Computed values

PBEsol run on tetragonal Ca2OPo in No. 129 finished: bulk modulus = 52 GPa
PBEsol run on HfPSe in Immm (remark: without LO-TO splitting) finished: highest zone-center phonon frequency = 382 cm-1